PBEsol run on Ga4PAs3 (R3m), (11-20) surface, 8.0 Å film (remark: doubtful: it includes the strain energy of another functional's geometry) finished: surface energy = 0.73 J/m²
PBEsol run on CoPd2Ni (Pmmm, orthorhombic), (110) facet, thickness t = 4.3 Å finished: surface energy = 1.89 J/m²
SevenNet-l3i5 (machine-learned potential) run on CoV2Se4 (C2/m, monoclinic), (010) facet, thickness t = 5.0 Å finished: surface energy = 0.50 J/m²
optB88-vdW run on CaPd2Ge2 (I4/mmm, tetragonal), (100) facet, thickness t = 6.5 Å (remark: doubtful: it includes the strain energy of another functional's geometry) finished: surface energy = 1.08 J/m²